Calculated properties

Crystal, Symmetry, System, Functional, Remark, Result, measured
1:2 ordered perovskite barium magnesium niobate, -, "V_Ba^{×} defect (site 1 of 2), 30-atom supercell", GGA-PBEsol, -, net spin magnetization integrated over the cell 1.996 μB; maximum spin magnetic moment on a single atom 0.211 μB, -
wurtzite AlN, P63mc, "(11-20) surface, 6.3 Å film", r²SCAN, -, ionization potential (IP) 6.06 eV, "AlN (P63mc): ionisation energy 9.5 eV (air-exposed epitaxial film, unchanged after sputter and anneal, synchrotron ARUPS)"
Hg3Li, -, "film with its surfaces parallel to the (0001) planes, roughly 7 angstroms thick", GGA-PBEsol, -, unit-cell edge length a 6.222 Å; mean NN distance 3.038 Å; thickness between the outermost atoms 5.167 Å, -
Hf4S4TeSe3, -, sheet, PW91, doubtful: it includes the strain energy of another functional's geometry, ΔE_mix vs. isostructural 2D HfSSe and 2D HfSTe 0.429 meV per atom, -
NbS3SeW, P3m1, "V_W^{×} defect, 24-atom supercell", PBE+D3(BJ), -, mean density of states in a window of roughly ±0.4 eV centred on EF 0.631 states/eV per atom, -
O4RuW, Cmmm, "-2% (010) epitaxial strain, {110} in tetragonal indexing", GGA-PBE, -, mean density of states in a window of roughly ±0.4 eV centred on EF 0.458 states/eV per atom, -
AgLaMg2, Fm-3m, -, r²SCAN, -, bulk modulus K 47 GPa, -
cubic potassium antimonide, -, "V_K^{×} defect (next to 4 K and 4 Sb), 32-atom supercell", GGA-PBEsol, -, mean outward NN displacement Δr around the defect -0.535 Å; displacement d_max of the most displaced host atom 1.117 Å, -
Ti3NiSi4, Pmc21, "Ta substituting for Ti (site 3 of 3), 8.33% Ta", GGA-PBE, -, mean density of states in a window of roughly ±0.4 eV centred on EF 0.549 states/eV per atom, -
ordered Mg0.5Zn0.5Se, R3m, -, GGA-PBE, -, elastic modulus C13 30.79 GPa; elastic modulus C33 90.00 GPa; elastic modulus C44 16.77 GPa, -
Mn2NiPt, Pmmm, "(110) facet, 4.2 Å thin film", LDA, doubtful, mean NN distance 2.260 Å; vertical distance between the film's topmost and bottommost nuclei 2.114 Å; shortest interatomic contact 2.091 Å, -
lanthanum tantalate (LaTaO4), C2/m, -, GGA-PBEsol, -, unit-cell edge length a 13.96 Å; b 3.998 Å; c-axis lattice parameter 7.372 Å; ρ_calc 6.437 g cm⁻³; mean NN distance 1.999 Å; β (conventional cell) 105.6 °, -